Computed values

* Y4CNS2 (#10), -0.8% biaxial strain in the (001) plane: r2SCAN meta-GGA maximum first-shell bond length around nitrogen 2.495 angstrom, strain component in the direction normal to (001) 0.492 %
* Pb2FeNbO6 (#225), +2.4% uniaxial strain along [110], other dimensions held: PET-OMat-S (machine-learned potential) (remark: not the ground state) strain energy 4.550 meV/atom, uniaxial normal stress (compression negative) 3.292 GPa
* TiPt2Al5 (I4/mmm): EAM (force field) (remark: doubtful: it relaxed to a cell whose proportions differ from the given one's by over 8%) volume 15.9 Å3/atom
* α-quartz SiO2 (P3221), +2.4% shear strain between [11-20] and [0001]: non-SCC DFTB (tight binding) strain energy 1.037 meV/atom, σ_shear 1.119 GPa
* BeCo2Si (#123): HSE12s D(E) averaged from about 0.2 eV below to about 0.2 eV above EF 0.243 states/eV per atom, Fermi velocity averaged over the Fermi surface 2.732 10⁵ m/s, modulus of rigidity (Hill average) 163.3 GPa, modulus of elasticity (Hill average) 403.7 GPa, elastic stiffness constant C11 454.7 GPa, elastic stiffness constant C12 182.6 GPa
* Sb2SnTeSe4 (#1): DFT (PBEsol) lattice constant a 6.402 angstrom, lattice constant b 6.926 angstrom, lattice parameter c 6.969 angstrom, volumetric mass density 5.114 g/cc, mean distance to the closest neighbouring atom 2.608 angstrom
* VW8 (#139), +3.6% shear strain between [100] and [001]: DFT (PBEsol) D(E) averaged from about 0.2 eV below to about 0.2 eV above EF 0.409 states/eV per atom, strain energy 8.669 meV/atom, σ_shear 5.042 GPa
* Sr3ZrTi2O9 (P-3m1), on the lattice of Ba3ZrTi2O9: DD-RSH-CAM calculated band-gap energy 4.60 eV
* TeSe (#1): HSE06+D3 calculated band-gap energy 1.38 eV; vs experiment: Se0.5Te0.5 (alloy, P3121): optical gap 0.75 eV (approximate, nominal composition, optical absorption)
* MgSnSi2O6 (#148), R3 order with 75% unlike pairs: rev-vdW-DF2 CBM effective mass 1.16 m₀
* TaMo4Se10 (#1): TM (remark: doubtful: it includes the strain energy of another functional's geometry) heat of formation -0.76 eV/atom
* KCN5O2 (#9), -1% biaxial strain in the (001) plane: HSE06 hybrid DFT lattice constant a 11.46 angstrom, lattice constant b 5.159 angstrom, lattice parameter c 8.871 angstrom, volumetric mass density 1.946 g/cc, mean distance to the closest neighbouring atom 1.453 angstrom, minimum distance from C to its nearest neighbors 1.326 angstrom
* CrMn2Fe (#225): PBEsol+SOC (remark: doubtful) calculated band-gap energy 0.00 eV
* ordered Mg0.5Cd0.5Se (#156): HSE06@PBE calculated direct gap Eg,dir 2.201 eV
* ZrWCSi (#160): LAK D(E) averaged from about 0.2 eV below to about 0.2 eV above EF 0.224 states/eV per atom, Fermi velocity averaged over the Fermi surface 3.314 10⁵ m/s
* ZnInAlTe4 (#82): r2SCAN meta-GGA volume 32.9 Å3/atom
* zincblende Si0.5Sn0.5, +1.5% biaxial strain in the (111) plane: r2SCAN meta-GGA (remark: without LO-TO splitting) highest phonon wavenumber at q = 0 (without LO–TO splitting) 345 1/cm
* Rb2CrCl2Br2 (#139), spins ferromagnetic: DFT (PBEsol) D(E) averaged from about 0.4 eV below to about 0.4 eV above EF 0.148 states/eV per atom, spin polarization around the Fermi energy 100 %, largest local magnetic moment (spin contribution) 3.634 μ_B
* Ni2CuSn (P4/mmm): DFT (PBEsol) heat of formation -0.15 eV/atom
* NaRuFeP2 (#119): PET-OMat-S (machine-learned potential) lowest optical phonon frequency at Γ (imaginary shown as negative) 175.9 1/cm
* K4AuI2Cl (#2): DD-PBE0 calculated band-gap energy 4.63 eV
* PdAu5Ag4 (#65): DFT-LDA D(E) averaged from about 0.2 eV below to about 0.2 eV above EF 0.272 states/eV per atom
* In2Al2NAs3 (P3m1): DFT (PBEsol) heat of formation -0.17 eV/atom
* MgFeO2 (Pmmm): DFT (PBEsol) volumetric mass density 4.932 g/cc, mean distance to the closest neighbouring atom 2.113 angstrom, lattice constant a 2.926 angstrom, lattice constant b 3.049 angstrom, lattice parameter c 4.234 angstrom, average distance from the Fe site to its 6 nearest neighbors 2.114 angstrom